DFT results

PBE predicts that KZnP (P6_3/mmc) ((0001) in-plane biaxial strain of -1%) (remark: without LO-TO splitting) has a highest Γ-point phonon frequency of 327 1/cm.

SevenNet-l3i5 (machine-learned potential) gives FeBiCl (Pmn2_1) a bulk modulus of 42 GPa.

rigid-ion Morse (force field) gives ordered Mg0.5Zn0.5O (P4/mmm) (uniaxial strain ε = -0.8% along [110]) an elastic strain energy of 0.481 meV atom⁻¹ and a uniaxial stress (tension positive) of -2.089 GPa.

r2SCAN predicts that RbSr2V3O10 (P4/mmm) has a net spin moment of 0.0 μ_B/atom.